With GGA-PBEsol, we obtain for Ba3SrBr4I4 [I4mm] a harmonic mean of the directional hole effective masses of 0.887 m₀, an isotropic shear modulus μ (Hill approximation) of 6.85 GPa, a Young's modulus E in the Hill approximation of 18.93 GPa, a highest Γ-point phonon frequency of the simulation cell of 145.1 cm^-1, an excess enthalpy over a mechanical mixture of P4/nmm BaBrI and P4/nmm SrBrI of 3.156 meV/atom and a Poisson's ratio (Hill) of 0.382.
With r²SCAN+rVV10, we obtain for monoclinic O6SnSr2Zr [Pm] a volume per atom of 18.2 Å³/atom.